Formula, Case, Theory, Remark, Fermi-referenced Ru 3d5/2 XPS binding energy calibrated to a single measured peak [eV], EB(Ru 3d5/2) − EB(substrate Ru 3d5/2) [eV]
"Ru(0001)-p(2×2)-O (θ = 1/4, hcp sites)", "surface Ru atom (bonded to O and 9 Ru, and to N of the adsorbate; 1.1 Å below the adsorbate-free surface's top heavy atom; one of 2 alike) beside the adsorbed product of the step N2H4 → NHNH2* + H* (N2H4 dissociates at a bond to H), coverage 0.99 per nm²", PBEsol ΔSCF on r²SCAN+rVV10 geometries, the product may have lower forms, 280.31, 0.32